DFT results

formula, space group, functional, remark, result
WOClF, Immm, r2SCAN+rVV10, -, "optical transmission window width above the lowest-energy plasmon 1.17 eV; width of the spectral range with hyperbolic behavior 2.63 eV; CIE 1976 a,b chroma 21; lightness index L* 76; redness (a*) 4; b* 21"
Ra3Ga3NbSi2O14, P1, r2SCAN, -, ρ_calc 6.17 g cm⁻³; formation energy ΔEcp relative to the most competing phases 20 meV per atom; atomisation energy per atom 5.78 eV atom⁻¹
RbZn2Cl5, P31m, "r2SCAN+rVV10, for one domain at 0 K", -, magnitude of the longitudinal piezoelectric coefficient d33 along c 17.1 pC/N
Li4RhH4, I4/m, "phonons alone in r2SCAN, at 300 K", -, r2SCAN electron mean free path at 300 K 14.1 nm
BeGa2O4, Fd-3m, r2SCAN, -, net spin moment 0.00 Bohr magnetons per atom
Pd3TlPbS2, R-3m, r2SCAN, -, E_f -0.44 eV atom⁻¹
K2MoO3F2, Pna2_1, r2SCAN, without LO-TO splitting, maximum zone-center phonon frequency (no LO-TO splitting) 937 1/cm
LaPo, Fm-3m, r2SCAN, -, r2SCAN electron-phonon resistivity at 300 K in the lowest-resistivity direction 42.25 μΩ cm; maximum-to-minimum directional resistivity ratio from the r²SCAN functional 1; phonon-limited electrical resistivity at 77 K from the Ziman formula 9.81 μΩ cm; r2SCAN phonon-limited TCR at 300 K 0.34 % per K; Drude mean free time of electrons at 300 K from the r2SCAN functional 5.4 fs; intraband plasma energy at the r2SCAN level 4.63 eV